Simulation summary

| Crystal | Space group | Method | Result |
|---|---|---|---|
| AgAu | P4/mmm, #123 | DFT-LDA | density 15.52 g/cm³; mean distance to the nearest neighbour 2.826 Å; mean distance from Ag to its 12 nearest neighbours 2.847 Å; mean distance from Au to its 12 nearest neighbours 2.847 Å |
| PdPt3Ge2Si2 | Pm, #6 | GGA-PBEsol | density 11.97 g/cm³; mean distance to the nearest neighbour 2.456 Å; lattice constant a 5.709 Å; lattice constant b 3.598 Å; lattice constant c 6.034 Å; β of the conventional cell 90.07 ° |
| Sn4SiGe3O16 | Pmm2, #25 | GGA-PBE | density 6.147 g/cm³; mean distance to the nearest neighbour 1.904 Å; lattice constant a 6.572 Å; lattice constant b 6.586 Å; lattice constant c 6.097 Å; mean distance from Ge to its 6 nearest neighbours 1.949 Å |
| SnGe5N8 | I-4 | GGA-PBEsol | density 5.930 g/cm³; mean distance to the nearest neighbour 1.857 Å; lattice constant a 6.906 Å; lattice constant c 6.974 Å; mean distance from Sn to its 4 nearest neighbours 2.004 Å; mean distance from Ge to its 4 nearest neighbours 1.860 Å |
| CrTaC2 | P-6, #174 | GGA-PBE | density 10.02 g/cm³; mean distance to the nearest neighbour 2.024 Å; lattice constant a 5.092 Å; lattice constant c 5.688 Å; mean distance from Cr to its 3 nearest neighbours 2.000 Å |
| SnGe2W3O15 | Cm | GGA-PBEsol | density 7.076 g/cm³; mean distance to the nearest neighbour 1.869 Å; lattice constant a 12.26 Å; lattice constant b 7.008 Å; lattice constant c 6.884 Å; β of the conventional cell 123.1 ° |
| GePb3C3Sn | Pmm2, #25 | r2SCAN meta-GGA | density 8.503 g/cm³; mean distance to the nearest neighbour 2.330 Å; lattice constant a 3.788 Å; lattice constant b 7.928 Å; lattice constant c 5.521 Å; mean distance from Pb to its 2 nearest neighbours 2.349 Å |
| GaAl3PSb2As | Pm | GGA-PBE | density 3.998 g/cm³; mean distance to the nearest neighbour 2.494 Å; lattice constant a 7.237 Å; lattice constant b 4.186 Å; lattice constant c 7.266 Å; β of the conventional cell 109.3 ° |
| Sc2GaAlS6 | Cm, #8 | GGA-PBEsol | density 3.271 g/cm³; mean distance to the nearest neighbour 2.390 Å; lattice constant a 12.96 Å; lattice constant b 3.645 Å; lattice constant c 8.496 Å; β of the conventional cell 106.5 ° |
| Na6S5O | P31m | GGA-PBEsol | density 2.093 g/cm³; mean distance to the nearest neighbour 2.266 Å; lattice constant a 7.429 Å; lattice constant c 5.217 Å; mean distance from O to its nearest neighbour 1.714 Å; mean distance from S to its nearest neighbour 2.042 Å |
| Hf3ZrMoWN6 | R3, #146 | r2SCAN meta-GGA | density 12.08 g/cm³; mean distance to the nearest neighbour 2.230 Å; lattice constant a 5.216 Å; lattice constant c 17.34 Å; mean distance from Mo to its 6 nearest neighbours 2.247 Å; mean distance from W to its 6 nearest neighbours 2.221 Å |
| CdZnGe2O6 | R3 | GGA-PBE | density 5.913 g/cm³; mean distance to the nearest neighbour 1.930 Å; lattice constant a 5.120 Å; lattice constant c 15.55 Å; mean distance from Ge to its 6 nearest neighbours 1.937 Å |
| TeSe | C2, #5 | r²SCAN+D3(BJ) | density 5.635 g/cm³; mean distance to the nearest neighbour 2.606 Å; lattice constant a 13.33 Å; lattice constant b 4.398 Å; lattice constant c 7.566 Å; β of the conventional cell 124.6 ° |
| NiPdAl4O8 | F-43m, #216 | GGA-PBEsol | density 4.820 g/cm³; mean distance to the nearest neighbour 1.933 Å; lattice constant a 8.206 Å; mean distance from Ni to its 4 nearest neighbours 1.980 Å; mean distance from Pd to its 4 nearest neighbours 2.054 Å |
| Al5As3Sb2 | Cm, #8 | GGA-PBEsol | density 3.970 g/cm³; mean distance to the nearest neighbour 2.501 Å; lattice constant a 13.73 Å; lattice constant b 4.160 Å; lattice constant c 10.16 Å; β of the conventional cell 119.6 ° |
| ScGaTa2O8 | Cm, #8 | GGA-PBE | density 6.376 g/cm³; mean distance to the nearest neighbour 1.911 Å; lattice constant a 15.99 Å; lattice constant b 3.736 Å; lattice constant c 5.292 Å; β of the conventional cell 95.06 ° |